When a (010) slab of Al₅Cu₂NiIr₂ (Amm2) (t_film = 6.3 Å) is calculated with PBEsol, the work function is 4.78 eV.
We ran PBEsol on a slab model of the (001) surface of Ni₄SrP₂ (around 9 Å in thickness, indices relative to the ordered structure's axes, outermost Sr exchanged for Zr) and found that its work function is 4.59 eV.
We ran HSE06 on the (100) surface of AgCuHgSiS4 (I-4) (11.0 Å film) (remark: doubtful) and found that its work function is 5.81 eV.
When a (111) slab of Sn₃U (Pm3̄m) (t_film = 10.5 Å) is calculated with HSE06 (remark: not the ground state; doubtful), the work function is 3.95 eV.
We ran TASK on the (110) surface of Nb2MoZn (P4/mmm) (4.6 Å film) and found that its work function is 4.37 eV.
When a (101̄0) slab of Co₂Fe₇ (P3̄m1) (t_film = 6.9 Å) is calculated with HSE06 (remark: doubtful), the work function is 4.17 eV.
When the (110) surface of PtCu (Pmc21) (11.4 Å film) is calculated with r²SCAN+SOC, the work function is 5.02 eV.
When a slab model of the (101̄1) surface of Sn₂Mn₃ (around 9 angstroms thick, outermost tin swapped out for lead) is calculated with PBEsol (remark: doubtful), the work function is 4.36 eV.
We ran HISS on a (001) slab of VNb₂C₂ (C2/m) (t_film = 22.1 Å) and found that its work function is 2.95 eV.
When the (11-20) surface of Ta2Nb2C3 (R-3m) (7.8 Å film) is calculated with HISS, the work function is 3.67 eV.
We ran r2SCAN on a (110) film of Hf4C3N (about 11 Å thick ({100} on the underlying cubic axes), with Ge for the outermost C) and found that its work function is 4.44 eV.
We ran PBEsol on a (010) slab of Sn₄Ni₂Ca₃ (C2/m) (t_film = 6.8 Å) and found that its work function is 3.76 eV.
When a slab model of the (010) surface of In₂Hf (around 14 angstroms thick, outermost indium swapped out for tin) is calculated with SCAN+rVV10, the work function is 4.00 eV.
We ran LDA on a (100) slab of RhTaSi (Pnma) (t_film = 9.5 Å) and found that its work function is 5.01 eV.
When a (110) slab of ZnPdLa₂ (P2₁/m) (t_film = 10.6 Å) is calculated with MS-PBEl, the work function is 3.63 eV.
Measurements on CoO (Fm-3m) find a work function of 4.6 eV (photoemission spectroscopy). When a (101̄0) slab of cobaltous oxide (P6₃mc) (t_film = 11.7 Å) is calculated with r2SCAN (remark: not the ground state; doubtful), the work function is 5.82 eV.
We ran r2SCAN on the (110) surface of MnCo4Ga5 (P4/mmm) (7.9 Å film) and found that its work function is 4.64 eV.
When the Sb_P defect in a sheet of AgP₂VS₆ (sublattice concentration 1/4) is calculated with PBEsol (remark: not the ground state; doubtful), the work function is 5.53 eV.
When a (0001) slab of Zn₃Ti (P6₃/mmc) (t_film = 4.3 Å) is calculated with PBEsol, the work function is 4.49 eV.
We ran rMS-RPBEl on the (110) surface of Ti2Pt2InBi (I-42d) (8.8 Å film) and found that its work function is 3.91 eV.
When the (110) surface of W2IrPt (P4/mmm) (5.8 Å film) is calculated with HSE12s, the work function is 4.71 eV.
When a (110) slab of Pd₄WV (P4/mmm) (t_film = 7.7 Å) is calculated with HSE06, the work function is 4.45 eV.
When the (311) surface of CrIr3 (Pm-3m) (4.6 Å film) is calculated with PBEsol, the work function is 5.08 eV.
We ran HSE06 on a (010) slab of Y₆BSe₃S₂ (C2/m) (t_film = 17.6 Å) and found that its work function is 2.37 eV.